Computed values

Crystal	System	Method	Remark	Arrhenius desorption activation energy of the intact molecule at 250 °C [eV]	log10[k<sub>des</sub>,mol (s⁻¹)] at 150 °C	log10[k<sub>des</sub>,mol (s⁻¹)] at 250 °C	log10[k<sub>des</sub>,mol (s⁻¹)] at 350 °C
SiOCH, modeled as methylated amorphous SiO<sub>2</sub> with 2.8 Si-CH<sub>3</sub> and 1.4 OH per nm²	tricarbonyl(trimethylenemethane)ruthenium adsorbed on a full inhibitor layer of bis(dimethylamino)dimethylsilane (bound by SiMe2(NMe2)2 + H* → SiC4H12N* + C2H7N; 0.7 per nm²), 1.45 nm² cell	transition-state theory on HSE06-D3(BJ)//r²SCAN+rVV10	not checked against measurements; one patch of a glass that a learned potential made; the slab may have a lower form; with estimated vibrations	0.56	10.9	12.2	13.0